Simulation summary

HfO$_2$ (polar orthorhombic Pca2₁) doped with Er on 6.25% of the cation sublattice and charge-balanced by vacancies on 1.56% of O sites, (001) thin film, in-plane biaxial strain 0%, one Hf$_{30}$Er$_2$O$_{63}$ quasirandom supercell, homogeneous ferroelectric switching along the Pbcm path in which O²⁻ penetrates the cation planes by r2SCAN+rVV10 → mean displacement of the anion sublattice relative to the cation sublattice 0.702 angstrom, effective charge of an anion over its travel -2.03 e
ZrO$_2$:(Y,V) in the polar Pca2₁ phase, on 3.12% and 3.12% of cation sites respectively, zero stress, single Zr$_{30}$YVO$_{64}$ SQS cell, homogeneous polarization switching with polar and spacer layers interchanged by r2SCAN+rVV10 → mean displacement of the anion sublattice relative to the cation sublattice 0.527 angstrom, effective charge of an anion over its travel -1.96 e
polar Pca2₁ phase of ZrO$_2$ with 3.12 cat.% Y and H on 1.56% of anion sites, stress-free, one Zr$_{31}$YO$_{63}$H SQS, homogeneous ferroelectric reversal, oxygen shifting across the cation planes via the Pbcm phase by r2SCAN+rVV10 → mean displacement of the anion sublattice relative to the cation sublattice 0.707 angstrom, effective charge of an anion over its travel -1.98 e
HfO$_2$ (polar orthorhombic Pca2₁) doped with Nd on 6.25% of the cation sublattice and charge-balanced by vacancies on 1.56% of O sites, (111) layer under equibiaxial strain of 0%, one Hf$_{30}$Nd$_2$O$_{63}$ special quasi-random cell, domain-wall-free polarization reversal through the tetragonal phase by r2SCAN+rVV10 (remark: the tetragonal structure is distorted) → mean displacement of the anion sublattice relative to the cation sublattice 0.535 angstrom, effective charge of an anion over its travel -1.94 e
ZrO$_2$ (polar orthorhombic Pca2₁) doped with In on 6.25% of the cation sublattice and charge-balanced by vacancies on 1.56% of O sites, (001) layer under equibiaxial strain of 0%, one Zr$_{30}$In$_2$O$_{63}$ special quasi-random cell, domain-wall-free polarization reversal through the tetragonal phase by r2SCAN+rVV10 → mean displacement of the anion sublattice relative to the cation sublattice 0.542 angstrom, effective charge of an anion over its travel -1.97 e
wurtzite ZnO with Ca on 25% of the cation sites, (0001) film at -3% biaxial strain, one quasi-random Zn36Ca12O48 cell, uniform polarization reversal through the layered hexagonal structure by r2SCAN+rVV10 → mean displacement of the anion sublattice relative to the cation sublattice 1.370 angstrom, effective charge of an anion over its travel -1.95 e
HfO$_2$ (polar orthorhombic Pca2₁) doped with Gd on 12.5% of the cation sublattice and charge-balanced by vacancies on 3.12% of O sites, (001) thin film, in-plane biaxial strain -2%, one Hf$_{28}$Gd$_4$O$_{62}$ quasirandom supercell, homogeneous ferroelectric switching along the Pbcm path in which O²⁻ penetrates the cation planes by r2SCAN+rVV10 → mean displacement of the anion sublattice relative to the cation sublattice 0.759 angstrom, effective charge of an anion over its travel -1.98 e
Hf$_{0.25}$Zr$_{0.75}$O$_2$ (polar orthorhombic Pca2₁) doped with Sr on 3.12% of the cation sublattice and charge-balanced by vacancies on 1.56% of O sites, stress-free, one Zr$_{24}$Hf$_7$SrO$_{63}$ SQS, homogeneous ferroelectric reversal, oxygen shifting across the cation planes via the Pbcm phase by r2SCAN+rVV10 → mean displacement of the anion sublattice relative to the cation sublattice 0.690 angstrom, effective charge of an anion over its travel -2.02 e